Calculations on Au6Pd in P4/mmm with HISS+SOC yield a calculated band gap of 0.00 eV.